trigonal Cd₂GaAsS₂ [P3m1] by r2SCAN+rVV10 → shear elastic modulus 24 GPa, Young's modulus (Y) 64 GPa
orpiment (arsenic(III) sulfide) by r2SCAN+rVV10 → shear elastic modulus 14 GPa, Young's modulus (Y) 34 GPa; vs measured: As2S3 (amorphous): shear modulus = 6.24 GPa (glass, listed for glass transition range), Young's modulus = 15.9 GPa (298 K)
neodymium oxyfluoride (NdOF) [Pnma, #62] by r2SCAN+rVV10 → shear elastic modulus 51 GPa, Young's modulus (Y) 136 GPa
Re$_{2}$MnCuSi$_{5}$ [Imm2, #44] by DFT-r2SCAN → shear elastic modulus 170 GPa, Young's modulus (Y) 413 GPa
NiS [P42/mmc], no spin by DFT-r2SCAN → shear elastic modulus 27.8 GPa, Young's modulus (Y) 77.3 GPa
Ag$_{2}$BiZn$_{2}$GaTe$_{2}$O$_{12}$ [I4$_{1}$/acd, #142] by DFT-r2SCAN → shear elastic modulus 45 GPa, Young's modulus (Y) 121 GPa
Pd$_{7}$S$_{8}$ [P$\bar{4}$, #81] by DFT-r2SCAN → shear elastic modulus 21 GPa, Young's modulus (Y) 57 GPa
Pb$_{15}$Ti$_{16}$SnO$_{48}$ [P4mm, #99] by DFT-r2SCAN → shear elastic modulus 44 GPa, Young's modulus (Y) 110 GPa
CoRu$_{3}$B$_{6}$ [P3m1, #156] by DFT-PBEsol → shear elastic modulus 180 GPa, Young's modulus (Y) 453 GPa
WOsB2 [P-6m2] by DFT-r2SCAN → shear elastic modulus 212 GPa, Young's modulus (Y) 527 GPa
Sr$_{2}$MoO$_{4}$ [Immm, #71] by r2SCAN+U → shear elastic modulus 75 GPa, Young's modulus (Y) 191 GPa
CuTeSeBr [P21/c] by r2SCAN+rVV10 → shear elastic modulus 12 GPa, Young's modulus (Y) 30 GPa